formula	system	functional	result
the gas-phase reaction Ir(dmae)3 → Ir(dmae)2 + dmae	dmae: 2-dimethylaminoethoxo	PBE0-D3(BJ)	r(Ir-O), leaving ligand, reactant geometry 1.997 angstrom; r(Ir-N), leaving ligand, reactant geometry 2.219 angstrom; summed Wiberg-Mayer bond order to the departing ligand 0.90; QTAIM charge of the leaving ligand in the reactant -0.43 e; electronic bond dissociation energy without fragment relaxation 499 kJ mol⁻¹
gas-phase reaction Ir(thd)(CO)2 → Ir(CO)2 + thd	thd: 2,2,6,6-tetramethyl-3,5-heptanedionato	PBE0-D3(BJ)	r(Ir-O), leaving ligand, reactant geometry 2.017 angstrom; summed Wiberg-Mayer bond order to the departing ligand 0.68; QTAIM charge of the leaving ligand in the reactant -0.58 e; electronic bond dissociation energy without fragment relaxation 596 kJ mol⁻¹
the gas-phase reaction IrCp(CO)(thf) → IrCp(CO) + THF	thf: tetrahydrofuran	PBE0-D3(BJ)	r(Ir-O), leaving ligand, reactant geometry 2.136 angstrom; summed Wiberg-Mayer bond order to the departing ligand 0.29; compliance-based force constant of the bond that breaks 140 N/m; QTAIM charge of the leaving ligand in the reactant 0.10 e; electronic bond dissociation energy without fragment relaxation 133 kJ mol⁻¹